non-crystalline In-Ga oxide of metal composition In:Ga = 1:1, O atom (bonded to 2 In and 1 Ga at 1.84 to 2.20 Å) (the higher in coupling of 2 such), defect-free, melt-quenched sample 2; LAK on r²SCAN geometries (remark: such values missed their lab check; a learned potential made the glass); ¹⁷O quadrupole coupling C_Q (eQV_zz/h) 5.99 MHz
wurtzite ZnO (P63mc), complex of a gallium-on-zinc substitution and a tin-on-zinc substitution, charge +1, atom: Ga with 4 O at 1.84 to 1.87 Å, part of the defect; r²SCAN; Ga Bader charge q (ground state) 1.85 e
Hf0.5Zr0.5O2 in the tetragonal P42/nmc structure with Cd replacing 6.25% of the cations, charge-balanced by vacancies on 3.12% of the O sites, fully relaxed, single Hf15Zr15Cd2O62 SQS; DFT-LDA (remark: the same calculation in r2SCAN+rVV10 missed its lab check; the tetragonal cell is distorted, and is tetragonal only on average); energy relative to the polar orthorhombic Pca2_1 phase -14.0 meV per formula unit
model SiOCH: methylated a-SiO2, 2.8 Si-CH3 nm⁻², 1.4 OH nm⁻², reaction O-H* + SiHCl3 → O-SiCl3* + H2, slab cell with a surface area of 1.45 nm²; r²SCAN+rVV10 (remark: not checked against measurements; one patch of a glass that a learned potential made; the slab may have a lower form); reaction energy before product desorption, relative to the separated reactants -1.38 eV; reaction energy from the separated reactants to the separated products -1.31 eV; desorption energy E_des of the gas-phase product 0.07 eV
O interstitial defect in a low-density amorphous InGaZnO4 network (4.75 g cm⁻³), where the defect of charge 0 is a peroxide species, first O coordinated to Ga at 1.91 Å and In at 2.21 Å, second to Zn at 2.06 Å and In at 2.22 Å; HSE06 (relaxed in HSE06) (remark: a learned potential made the glass; not checked against measurements, and a related check on crystals missed; one site in one model); E(0/−2) - E_VBM 1.18 eV
cubic Au (Fm-3m), ruthenium–vacancy pair, lowest-energy state along the hop path; GGA-PBEsol (remark: a rival form or path lies close; this method missed its lab check); algebraically smallest eigenvalue of Pij, the elastic dipole tensor (positive if the crystal expands) -11.6 eV; middle principal value of the elastic dipole tensor Pij (positive = expands the crystal) -11.5 eV; largest principal value of the elastic dipole tensor (positive for lattice expansion) -11.5 eV
sulfur adatom on graphene; GGA-PBEsol (remark: the same calculation in r2SCAN+rVV10 missed its lab check on barriers); lowest hopping diffusion barrier 0.396 eV
LiPdH (P4/mmm), r2SCAN structure; LAK; areal ballistic conductance for transport normal to the (001) plane 0.482 ×10¹⁵ S/m²; areal ballistic conductance for transport normal to the (100) plane 0.542 ×10¹⁵ S/m²; areal ballistic conductance for transport normal to the (110) plane 0.458 ×10¹⁵ S/m²; areal ballistic conductance for transport normal to the (101) plane 0.541 ×10¹⁵ S/m²; areal ballistic conductance for transport normal to the (111) plane 0.492 ×10¹⁵ S/m²
neutral Fe atom interacting with a neutral Pt atom in vacuum, lowest-energy state found, with respect to the isolated atoms; scalar-relativistic LDA (remark: not checked against measurements); E_int at R = 0.3 Å 11029.4 eV; E_int at R = 0.35 Å 7285.0 eV; E_int at R = 0.4 Å 4929.4 eV; E_int at R = 0.45 Å 3450.5 eV; E_int at R = 0.5 Å 2482.2 eV; E_int at R = 0.6 Å 1334.3 eV
zinc blende AlN with Be on 16.7% of the cation sites and Hf on 16.7% of the cation sites, stress-free, one quasi-random Al32Be8Hf8N48 cell; r²SCAN (remark: not checked against measurements); unit-cell edge length a 4.413 Å
Pca2₁ Hf0.5Zr0.5O2 with 3.12% Ba on cation sites, compensated by vacancies on 1.56% of O sites, (111) film, 0% biaxial strain, Zr16Hf15BaO63 SQS cell, single domain, axis 1 = long axis, axis 3 ∥ P (fluorite reference); GGA-PBEsol (remark: not checked against measurements); e33 piezoelectric coefficient -1.46 C m⁻²; e31 piezoelectric coefficient -1.50 C m⁻²; e32 piezoelectric coefficient -1.72 C m⁻²; e15 piezoelectric coefficient -0.25 C m⁻²; e24 piezoelectric coefficient 0.64 C m⁻²
interstitial C atom at the coincidence interface formed by the NiAl(110) and Ru(0001) surfaces, 0.93 nm² of interface per solute atom, supercell with 8:15 surface cells, rotation angle 30°, in-plane strains in Ru of -0.2% and -2.2%; RPBE (remark: not checked against measurements; an idealized interface, with no sites tried inside the Ru); ΔE_seg for the preferred segregation site, vs an interstitial site in bulk NiAl (<0 = bound) -2.21 eV
an O vacancy in amorphous In-Ga oxide (In:Ga = 1:5), mean over sites; HISS (remark: a learned potential made the glass; not checked against measurements); E_CBM - E(+2/0) 0.55 eV; energy separation EC − ET for the +2/0 transition, each charge state having made any downhill hop 0.26 eV; (+2/0) level depth below EC, both charge states fixed at one site 0.67 eV
intermediate in the aqueous cleavage of the Si-C bond of SiF-CH2 at a corner of the cage Si4(CH2)6, whose other corners bear H (a cluster model of SiC) by F⁻, 3 further explicit waters, etchant at 1 mol/L, associative path; at this point: adduct; B3LYP-D4/C-PCM; Si(central)–C(leaving) bond length 1.893 Å
gaseous Si(CH2Ph)Cl3, name: (benzyl)trichlorosilane; ωB97M-V//ωB97X-D3(BJ); weight of Cl-centered 3p orbitals in the relaxed anion's excess-electron orbital 35 %; weight of Si-centered 3p orbitals in the relaxed anion's excess-electron orbital 30 %; weight of Si-centered 3s orbitals in the relaxed anion's excess-electron orbital 25 %; weight of the relaxed anion's excess-electron orbital outside the span of the occupied free-atom shells 5 %; r.m.s. radius of the attached electron's orbital in the geometry-optimised anion 2.1 Å
single Pd adatom on suspended graphene with one C vacancy, biaxially stretched by 2%; HSE06+rVV10 on r²SCAN+rVV10 geometries (remark: the same calculation in r2SCAN+rVV10 missed its lab check); maximum binding energy over all sites, relative to the free atom (positive = bound) 5.78 eV; relative energy of the permeation transition state (reference: isolated atom) -3.12 eV; most favorable site energy, adatom on the perfect sheet as reference -4.47 eV; energy at the top of the pass-through path measured from the adatom state on the pristine monolayer -1.81 eV
amorphous Ta2O5 with 4.7 OH per nm², reaction O-H* + Ru(tmm)(CO)3 → O-Ru(CO)3(tmm·H)* (Ru(tmm)(CO)3 = tricarbonyl(trimethylenemethane)ruthenium) at a full inhibitor layer of acetylacetone (enol) (bound by Hacac + OH* → C5H7O2* + H2O; 3.1 per nm²), less one molecule per cell,, 1.27 nm² cell; ωB97M-V//r²SCAN+rVV10 (remark: not checked against measurements; one patch of a glass that a learned potential made; the slab has a lower form); ETS relative to the separated reactants 0.22 eV; barrier height measured from the adsorbed state 1.10 eV; change in transition-state energy due to the inhibitor (inhibited − uninhibited, most favorable site on each) -0.02 eV; reaction energy before product desorption, relative to the separated reactants -0.84 eV
Al(CH3)Cp adsorbed on Al/Sc-terminated Al3Sc(111); RPBE//rev-vdW-DF2 (remark: the same calculation in rev-vdW-DF2 missed its lab check); energy of formation from Al(s), CH4(g) and H2(g) 7.05 eV
silyl-transfer reaction GaF3 + Si2H6 → Ga(SiH3)F2 + SiH3F in the gas phase; ωB97M-V//ωB97X-D3(BJ); quantum tunnelling correction factor at 100 °C from the Eckart model for the highest transition state 1; quantum tunnelling correction factor at 200 °C from the Eckart model for the highest transition state 1; quantum tunnelling correction factor at 300 °C from the Eckart model for the highest transition state 1; quantum tunnelling correction factor at 400 °C from the Eckart model for the highest transition state 1
Al/Ru-terminated RuAl(110) with one Ru atom 4.2 Å below the surface replaced by O, O moves off-site on relaxation; rev-vdW-DF2 (remark: this method missed its lab check on pure metals); substitution energy of O for Ru (O referenced to gas-phase H2O minus H2, Ru to solid Ru) 2.32 eV
orthorhombic Cu3Al intermetallic (Pmmn), hop of a host Cu atom into an adjacent Cu vacancy, jump between Cu Wyckoff positions from 2b to 4e, length 2.57 Å, fractional displacement (0, -0.25, 0.5), lattice parameter a smaller than b; r²SCAN + a wind-force scattering model (remark: this method missed its lab check); electron-wind coefficient K = Z*_wind ρ for current along the jump (negative for a push along the electron flow) -128 uOhm cm; electron-wind coefficient K = Z*_wind ρ for current along b (negative for a push along the electron flow) -144 uOhm cm; K (= ρ·Z_wind, j ∥ c, negative along the electron flow) -123 uOhm cm
SiHCl2* → SiCl2* + H* on the Si-terminated NiSi2(111) surface; rev-vdW-DF2; Si–H distance in the transition state, breaking bond 1.76 Å; TS imaginary mode frequency with a frozen slab (absolute value) 129 cm⁻¹; net Bader charge of the adsorbate at the transition state -0.46 e; zero-point energy correction to the forward activation energy -0.08 eV
5-atom Cu cluster on the Ta(110) surface, most stable cluster geometry obtained, surface reaction not included; RPBE (remark: the same calculation in r2SCAN+rVV10 missed its lab check); energy per atom to break the cluster up completely into isolated adatoms on the surface 0.03 eV; detachment energy of one atom to an isolated adatom -0.06 eV; formation energy per atom relative to the bulk metal -0.25 eV; average binding energy per atom of the supported cluster, free-atom reference (positive = bound) 3.28 eV; dissociation energy into adsorbed 3-atom and 2-atom clusters -0.02 eV
atomic O on bare a-Al2O3, adsorbate surface density 0.90 × 10¹⁸ m⁻²; r²SCAN+rVV10 (remark: not checked against measurements; one small patch, and a learned potential made the glass); Ead (negative values indicate attraction to the surface) -2.28 eV; adsorption energy referenced to half a gas-phase O2 molecule 0.55 eV